When the (110) surface of NbV4Mn5 [P4/mmm] (6.1 Å film) is calculated with PBEsol (remark: doubtful), the surface energy per unit area is 3.22 J/m2. When the (100) surface of TaIr2Ga [No. 139] (8.0 Å thick) is calculated with LDA (remark: doubtful: it includes the strain energy of another functional's geometry), the surface energy per unit area is 2.94 J/m2. When the (101) surface of ordered In0.5Ga0.5Te [No. 140] (5.2 Å thick) is calculated with PBEsol, the surface energy per unit area is 0.20 J/m2. We ran HSE06 on the (110) surface of TaRuAu [I4mm] (4.7 Å film) (remark: doubtful: it includes the strain energy of another functional's geometry) and found that its surface energy per unit area is 2.01 J/m2.